{"compound": "Ti2VCoZnSi", "space_group": "Pc", "method": "r2SCAN", "E_f [eV per atom]": -0.4}
{"compound": "NiCr2ZrO6", "space_group": "#2", "method": "r2SCAN+U", "calculated density [g/cm3]": 5.68, "ΔE vs. competing phases [meV per atom]": 60}